Compound  Space group  Case  Functional  Remark  Shortest Re–Te bond length, q = +1 [Å]  off-centre displacement of the Re atom at charge +1 [Å]  Shortest Re–Te bond length, q = 0 [Å]  off-centre displacement of the Re atom at charge 0 [Å]  Shortest Re–Te bond length, q = -1 [Å]  off-centre displacement of the Re atom at charge -1 [Å]
CdMg3Te4  P-43m, cubic  Re_Cd, ordered phase of the alloy  r2SCAN+rVV10  this charge state isn't settled  2.70  0.01  2.70  0.01  2.74  0.02